DFT results

vanadium(IV) oxide (P4₂/mnm), cell parameters taken from NbO₂ / r2SCAN / density of states within about 0.2 eV of the Fermi level 0.380 states/eV per atom / spin polarisation near the Fermi level 100 % / largest spin moment on one atom 1.207 μB
InBNAs (P3m1), at 0.5 GPa / LDA / density of states within about 0.2 eV of the Fermi level 0.389 states/eV per atom
ZrV₂SSe₅ (P3m1) / r2SCAN / density of states within about 0.2 eV of the Fermi level 0.402 states/eV per atom / spin polarisation near the Fermi level 70.49 % / largest spin moment on one atom 1.368 μB
Zn₄SSeTe₂ (P2/m) / PBE (remark: doubtful) / density of states within about 0.2 eV of the Fermi level 0.267 states/eV per atom
LiPbBi (F4̄3m) / PBEsol / density of states within about 0.2 eV of the Fermi level 0.238 states/eV per atom / mean Fermi velocity 4.726 10⁵ m/s / elastic constant C11 35.82 GPa / elastic constant C12 30.91 GPa / elastic constant C44 -4.22 GPa
hexagonal dicobalt germanide, at 4 GPa / PBEsol / density of states within about 0.2 eV of the Fermi level 1.083 states/eV per atom
Zr3Ti3In2C2 (Pmmm) / PBE / density of states within about 0.2 eV of the Fermi level 0.750 states/eV per atom / energy relative to the P-4m2 order -27.08 meV/atom
HfSc₃N₄ (Pm3̄m) / WC / density of states within about 0.2 eV of the Fermi level 0.149 states/eV per atom
HfTaS₂Te₂, isolated sheet, biaxial in-plane strain ε = -0.5% / r2SCAN / density of states within about 0.2 eV of the Fermi level 0.463 states/eV per atom / energy relative to the unstrained cell 0.721 meV/atom / mean in-plane stress, positive in tension -0.430 N/m
Sr2SnRuO6 (P4/mmm) / LDA / density of states within about 0.2 eV of the Fermi level 0.416 states/eV per atom / largest spin moment on one atom 0.000 μB
WMo₄As₄P (Cm), +1.6% biaxial strain parallel to (001) / LDA / density of states within about 0.2 eV of the Fermi level 0.462 states/eV per atom / energy relative to the unstrained cell 10.71 meV/atom / mean in-plane stress, positive in tension 6.645 GPa
TiAl₂ (Fm3̄m) / LDA / density of states within about 0.2 eV of the Fermi level 0.651 states/eV per atom / mean Fermi velocity 4.342 10⁵ m/s
Heusler LiAg₂Sn (Fm3̄m) / RPBE / density of states within about 0.2 eV of the Fermi level 0.246 states/eV per atom / mean Fermi velocity 11.35 10⁵ m/s
RuBi₂ (Pnnm), cell parameters taken from RuSb₂ / PBEsol / density of states within about 0.2 eV of the Fermi level 0.157 states/eV per atom / shear modulus (Hill average) 71.41 GPa / Young's modulus (Hill average) 189.3 GPa / Poisson's ratio (Hill average) 0.326 / longitudinal speed of sound in a polycrystal 4.495 km/s / transverse speed of sound in a polycrystal 2.284 km/s
HfTi3Si4 (Pm) / r2SCAN / density of states within about 0.2 eV of the Fermi level 0.255 states/eV per atom
Fe₃MnPtNi (P4mm), -2.25% biaxial strain parallel to (001) / r2SCAN / density of states within about 0.2 eV of the Fermi level 0.419 states/eV per atom / spin polarisation near the Fermi level 0.19 % / largest spin moment on one atom 3.075 μB
NiCu (Pm3̄m) / PBE (remark: doubtful) / density of states within about 0.2 eV of the Fermi level 1.228 states/eV per atom / spin polarisation near the Fermi level -40.37 %
antimony arsenide (R3m) / r2SCAN+D3(BJ) / density of states within about 0.2 eV of the Fermi level 0.064 states/eV per atom
TaSi₃C₄ (Pm), at 3 GPa / rev-vdW-DF2 / density of states within about 0.2 eV of the Fermi level 0.292 states/eV per atom
PdAuSn8 (C222) / WC (remark: doubtful) / density of states within about 0.2 eV of the Fermi level 0.409 states/eV per atom
CaTaNb₂O₆ (Amm2), cell parameters taken from BaTaNb₂O₆ / PBE (remark: doubtful) / density of states within about 0.2 eV of the Fermi level 0.300 states/eV per atom
Ti₂CN (P3̄m1) / PBE / density of states within about 0.2 eV of the Fermi level 0.423 states/eV per atom / mean Fermi velocity 3.750 10⁵ m/s
InGa₃N₂As₂ (Pm) / PBE+SOC / density of states within about 0.2 eV of the Fermi level 0.118 states/eV per atom
SnSi₃C₂Ge₂ (Cm) / GFN1-xTB (tight binding) / density of states within about 0.2 eV of the Fermi level 0.270 states/eV per atom
LaFePtGe₂ (I4̄m2), ε_biax = +3% in the (001) plane, all other strains zero / PBE / density of states within about 0.2 eV of the Fermi level 0.816 states/eV per atom / spin polarisation near the Fermi level -37.66 % / largest spin moment on one atom 2.349 μB / energy relative to the unstrained cell 21.52 meV/atom / mean in-plane stress, positive in tension 5.851 GPa
ZrTi₃Te₄P₂, isolated sheet, biaxial in-plane strain ε = +4.5% / PBE / density of states within about 0.2 eV of the Fermi level 0.387 states/eV per atom
AgCuSn₂ (Pnnm) / PBE / density of states within about 0.2 eV of the Fermi level 0.350 states/eV per atom
Be₅Au (F4̄3m) / PBE / density of states within about 0.2 eV of the Fermi level 0.155 states/eV per atom / shear modulus (Hill average) 119.9 GPa / Young's modulus (Hill average) 280.5 GPa / elastic constant C11 316.6 GPa / elastic constant C12 54.45 GPa / elastic constant C44 112.9 GPa
K₂CoNiF₆ (P4/mmm) / PBE (remark: doubtful: a missing or small moment may come from starting with too little spin, or none) / density of states within about 0.2 eV of the Fermi level 0.532 states/eV per atom
ZrTaW₂Mo₄ (R3̄m) / PBEsol / density of states within about 0.2 eV of the Fermi level 0.629 states/eV per atom
hexagonal WC (P-6m2), at 12 GPa / PBEsol / density of states within about 0.2 eV of the Fermi level 0.143 states/eV per atom / Drude plasma energy (mean over directions) 3.468 eV / Drude plasma energy (in the basal plane) 3.483 eV / Drude plasma energy (along c) 3.439 eV / resistivity times mean free path, ρλ (mean over directions) 23.64 10⁻¹⁶ Ω m² / resistivity times mean free path, ρλ (in the basal plane) 22.69 10⁻¹⁶ Ω m²
HfNbW₂Mo₄ (P4/mmm) / AM05 / density of states within about 0.2 eV of the Fermi level 0.583 states/eV per atom